Formula & Space group & System & Functional & Remark & Result \\
\hline
2H-aluminium nitride & - & $\mathrm{Vac_{N}}$–$\mathrm{Ge_{Al}}$, charge -1, spin 1/2, about Cs symmetry, nucleus: N with 4 Al at 1.89 to 1.98 Å, 1.98 Å from the atom with the most spin, mean of 2 alike & DD-PBE0 on HSE06 geometries & this charge is never the stable one & isotropic part of the nitrogen-14 hyperfine tensor 18.0 MHz; axial part b of the ¹⁴N hyperfine interaction (A∥ = a$_{iso}$ + 2b) 1.29 MHz; quadrupolar coupling constant C$_{Q}$ for nitrogen-14 0.46 MHz; Voronoi spin population of the atom 0.034 electrons \\
wurtzite gallium mononitride & P6$_{3}$mc & $\mathrm{In_{Ga}}$–$\mathrm{Fe_{Ga}}$, charge 0, spin 5/2, about Cs symmetry, nucleus: N with 2 Ga at 1.93 Å, 1 Fe at 1.95 Å and 1 In at 2.10 Å, 1.95 Å from the atom with the most spin & r2SCAN on HSE06 geometries & in a test radical the isotropic part was over 25% off the all-electron value & isotropic part of the nitrogen-14 hyperfine tensor 7.19 MHz; axial part b of the ¹⁴N hyperfine interaction (A∥ = a$_{iso}$ + 2b) 0.92 MHz \\
hexagonal boron nitride & - & $\mathrm{N_{B}}$–$\mathrm{N_{B}}$, at the measured lattice, charge -1, spin 1/2, about C1 symmetry, nucleus: N with 2 N at 1.42 Å, part of the defect and with the most spin & r2SCAN on HSE06 geometries & a lower, rearranged state exists; in a test radical the isotropic part was over 25% off the all-electron value & isotropic part of the nitrogen-14 hyperfine tensor 59.9 MHz; axial part b of the ¹⁴N hyperfine interaction (A∥ = a$_{iso}$ + 2b) 34.3 MHz \\
beta-Si3N4 & P63/m & Al on Si's site next to B on Si's site, charge -1, spin 1/2, about Cs symmetry, nucleus: N with 3 Si at 1.73 to 1.75 Å, 2.84 Å from the atom with the most spin, mean of 2 alike & PBEsol on HSE06 geometries & - & isotropic part of the nitrogen-14 hyperfine tensor 3.21 MHz; axial part b of the ¹⁴N hyperfine interaction (A∥ = a$_{iso}$ + 2b) 4.39 MHz; quadrupolar coupling constant C$_{Q}$ for nitrogen-14 -1.46 MHz; Voronoi spin population of the atom 0.082 electrons \\
Si2N2O & Cmc21 & Co on Si's site, charge +1, spin 3, about C1 symmetry, nucleus: N with 2 Si at 1.75 to 1.76 Å and 1 Co at 1.90 Å, 1.9 Å from the atom with the most spin & PBEsol on HSE06 geometries & not a gapped ground state in this method & isotropic part of the nitrogen-14 hyperfine tensor 7.67 MHz; axial part b of the ¹⁴N hyperfine interaction (A∥ = a$_{iso}$ + 2b) 2.40 MHz; quadrupolar coupling constant C$_{Q}$ for nitrogen-14 0.81 MHz; Voronoi spin population of the atom 0.588 electrons \\
4H-SiC & P63mc & S on C's site next to interstitial N, 4H polytype, charge 0, spin 1/2, on the hexagonal site of C, about C1 symmetry, nucleus: N with 1 S at 1.59 Å and 2 Si at 1.71 to 1.73 Å, part of the defect, 3.07 Å from the atom with the most spin & PBEsol on HSE06 geometries & this charge is never the stable one & isotropic part of the nitrogen-14 hyperfine tensor 1.12 MHz; axial part b of the ¹⁴N hyperfine interaction (A∥ = a$_{iso}$ + 2b) 0.08 MHz; Voronoi spin population of the atom 0.002 electrons \\